Simulation summary

Q: What does DFT (PBEsol) give for Al1 O4 W1 in Cmmm ((010) plane strained biaxially by +3.6%)?
A: The calculated band gap is 0.0 eV.

Q: What does HSE12s give for Cd3 S2 Se4 Zn3 in Cm?
A: The calculated band gap is 2.2 eV.

Q: What does DSH give for RbAgSc2S4 in P-6m2 (on the lattice of RbKSc2S4)?
A: The calculated band gap is 3.4 eV.

Q: What does HSE06 hybrid DFT give for As2 Mg2 O8 Sr1 in R-3?
A: The calculated band gap is 5.5 eV.

Q: What does OFR2 give for Cl4 Cr1 Rb2 in I4/mmm?
A: The calculated band gap is 0.0 eV.

Q: What does OFR2 give for rock-salt ScN in Fm-3m (+1.5% biaxial strain in the (110) plane) (remark: doubtful: the gap is so narrow that the bands may be crossed or inverted)?
A: The calculated band gap is 0.0 eV.
When unstrained ScN (Fm-3m) is measured, the band gap is 0.9 eV.

Task: estimate the HSE06 hybrid DFT result for Al1 As2 B1 in R3m (-3% [1-100] uniaxial strain, lateral dimensions fixed).
Answer: calculated band gap 0.7 eV

Task: estimate the HSE06 hybrid DFT result for Hf2 Mo1 Ni1 in P4/mmm.
Answer: calculated band gap 0.0 eV